DFT results

alpha-quartz SiO2 (space group P3221), C on O's site next to P on Si's site, net spin 1 μB at charge +2 and 2 μB at charge +1, in a metastable form at charge +1 by hybrid DFT (HSE06) (remark: one charge is never the lowest (negative U); it has rearranged away from the named sites; a lower electronic state was found; the pair isn't bound at some charges; the carrier changes its orbital on the way; one vibration describes it poorly; such barriers missed their lab check, and real ones can be far lower) -> Marcus capture barrier (electron capture at charge +2) 0.37 eV, classical capture barrier from the configuration-coordinate curves (hole capture at charge +1) 0.85 eV, Marcus capture barrier (hole capture at charge +1) 0.10 eV